According to r2SCAN, Mg6 O8 Pb1 (Fm-3m) has a D_calc of 5.023 g/cm3, an average nearest-neighbor distance of 2.141 Å, a lattice constant a of 8.600 Å and a mean distance d_avg of the 6 nearest atoms from the Pb site of 2.130 Å.

At the r2SCAN+D3(BJ) level, C4H9Cl2F3O3PSeSb (P21/c) shows a D_calc of 2.302 g/cm3, an average nearest-neighbor distance of 1.414 Å, a lattice constant a of 10.90 Å and a unit-cell parameter c of 12.20 Å.

According to HSE06, Mg2 Sn1 Te4 (I-42m) has a D_calc of 4.399 g/cm3, an average nearest-neighbor distance of 2.772 Å, a lattice constant a of 6.509 Å, a unit-cell parameter c of 12.08 Å and a mean distance d_avg of the 4 nearest atoms from the Sn site of 2.760 Å.

At the r2SCAN+D3(BJ) level, S1 Se7 Ta3 Ti1 (Pm) shows a D_calc of 7.407 g/cm3, an average nearest-neighbor distance of 2.553 Å, a lattice constant a of 5.964 Å, a b lattice parameter of 3.438 Å, a unit-cell parameter c of 12.85 Å and a ∠(a, c) of the conventional cell of 90.19 deg.

At the PBEsol level, Co3 Cu1 In1 Sn1 (P3m1) shows a D_calc of 9.897 g/cm3, an average nearest-neighbor distance of 2.541 Å, a lattice constant a of 4.207 Å, a unit-cell parameter c of 5.188 Å and a mean distance d_avg of the 14 nearest atoms from the Sn site of 2.770 Å.

At the r2SCAN level, Al6 Cu2 Ir1 Pt1 (P3m1) shows a D_calc of 7.330 g/cm3, an average nearest-neighbor distance of 2.483 Å, a lattice constant a of 4.188 Å, a unit-cell parameter c of 10.09 Å and a mean distance d_avg of the 11 nearest atoms from the Ir site of 2.623 Å.

At the r2SCAN level, B1 Ga1 Sb2 (R3m) shows a D_calc of 5.766 g/cm3, an average nearest-neighbor distance of 2.402 Å, a lattice constant a of 4.023 Å, a unit-cell parameter c of 39.96 Å and a d_avg (Sb site to first-shell neighbours) of 2.463 Å.

According to PBEsol, Cr2 O1 (Pbcn) has a D_calc of 7.044 g/cm3, an average nearest-neighbor distance of 1.930 Å, a lattice constant a of 4.772 Å, a b lattice parameter of 5.236 Å, a unit-cell parameter c of 4.528 Å and a mean distance d_avg of the 6 nearest atoms from the O site of 1.964 Å.

According to r2SCAN, Pb1 S3 Sn1 Zn1 (I4mm) has a D_calc of 5.662 g/cm3, an average nearest-neighbor distance of 2.443 Å, a lattice constant a of 4.095 Å, a unit-cell parameter c of 17.05 Å and a d_avg (S site to first-shell neighbours) of 2.679 Å.

At the r2SCAN level, Hf1 Mo1 O9 Ti1 (P4mm) shows a D_calc of 4.284 g/cm3, an average nearest-neighbor distance of 1.905 Å, a lattice constant a of 3.911 Å, a unit-cell parameter c of 11.82 Å and a mean distance d_avg of the 6 nearest atoms from the Hf site of 2.052 Å.

According to PBEsol, Hf1 N4 Zn2 Zr1 (P2/m) has a D_calc of 8.581 g/cm3, an average nearest-neighbor distance of 2.208 Å, a lattice constant a of 5.283 Å, a b lattice parameter of 3.211 Å, a unit-cell parameter c of 5.561 Å and a ∠(a, c) of the conventional cell of 110.5 deg.

According to r2SCAN, Ti4WCu3 (P4/mmm) has a D_calc of 7.894 g/cm3, an average nearest-neighbor distance of 2.677 Å, a lattice constant a of 3.131 Å, a unit-cell parameter c of 12.14 Å and a mean distance d_avg of the 8 nearest atoms from the W site of 2.691 Å.